DFT results

We ran DFT (r2SCAN) on an O atom (bonded to 2 In, 1 Ga and 1 Zn; 3.08 Å from the defect) at an O vacancy holding one H (charge +1; as H on metal; the missing O was bonded to 1 In, 1 Ga and 1 Zn; nearest metals In at 1.7 Å, Ga at 2.1 Å, Zn at 2.2 Å, Zn at 2.8 Å and Ga at 3.0 Å) in amorphous InGaZnO4 (cooled at 3 K/ps) (remark: not checked against measurements; a learned potential made the glass; without the cell's charged background, about 0.2 eV higher per unit of positive charge; with the core hole its sign may differ) and found that its initial-state O 1s binding energy relative to the average for oxygen in the defect-free film is 0.68 eV and its initial-state O 1s core-level shift (CLS) from the same atom's binding energy in the pristine structure is 0.30 eV.